Task: estimate the DFT-LDA result for the polar Pca2₁ phase of Hf<sub>0.5</sub>Zr<sub>0.5</sub>O<sub>2</sub> with 3.12 cat.% Y and 3.12 cat.% P (zero external stress, random alloy modelled by one Hf<sub>15</sub>Zr<sub>15</sub>YPO<sub>64</sub> SQS) (remark: not checked against measurements).
Answer: cell length a 5.210 Å, b-axis lattice constant 5.003 Å and lattice constant c 5.034 Å